Simulation summary

InBi (indium bismuthide) [No. 129]
functional: r2SCAN+rVV10
remark: doubtful
total DOS at the Fermi energy: 0.215 states/eV per atom
average band velocity magnitude at E_F: 7.446 10⁵ m/s